First-principles data

Sc3Ru3AlGe2 [P-62m] by DFT-r2SCAN => nearest neighbours (Ru–Al) 2.49 Å, nearest neighbours (Ru–Ge) 2.64 Å, nearest neighbours (Sc–Ge) 2.74 Å
Ru₄NbZr₅ [P4/mmm] by DFT-r2SCAN => unscreened plasma energy of free electrons 4.37 eV, least unscreened plasma energy over polarisations 3.32 eV, lowest plasmon 11.44 eV, sunlight absorbed by an opaque piece 41 %, daylight through a 10 nm film 21 %, width of hyperbolic range 0.00 eV